compound; functional; remark; Rh-N bond length in the first product (bond formed by the reaction) [angstrom]; Mayer bond order of the new Rh-N bond in the first product; Hirshfeld stockholder charge on the first product's rhodium atom [e]
gas-phase protolytic ligand exchange between RhF6 and HN(CH3)2 forming Rh(N(CH3)2)F5 and HF; ωB97X-D3(BJ); spin-contaminated; 1.96; 0.70; 0.86